Calculated properties

Calculations on NiTe2 in Pnnm with r2SCAN meta-GGA yield a lattice constant a of 5.358 Å, a lattice constant b of 6.491 Å, a lattice constant c of 3.928 Å, a density of 7.632 g/cm³ and a mean distance to the nearest neighbour of 2.612 Å. As measured, NiTe2 (hexagonal, P-3m1) has a density of 7.575 g/cm³ (300 K).
Calculations on MoPdNi2Ge2 in P4mm with r2SCAN meta-GGA yield a lattice constant a of 3.607 Å, a lattice constant c of 6.245 Å, a density of 9.503 g/cm³ and a mean distance to the nearest neighbour of 2.424 Å.
Calculations on Fe2RhAu in C2/m with r2SCAN meta-GGA yield a lattice constant a of 5.487 Å, a lattice constant b of 5.491 Å, a lattice constant c of 3.728 Å, a density of 12.17 g/cm³, a mean distance to the nearest neighbour of 2.690 Å and a mean distance from Rh to its 12 nearest neighbours of 2.709 Å.
Calculations on YRhF6 in R-3 with DFT (PBEsol) (remark: doubtful) yield a lattice constant a of 5.495 Å.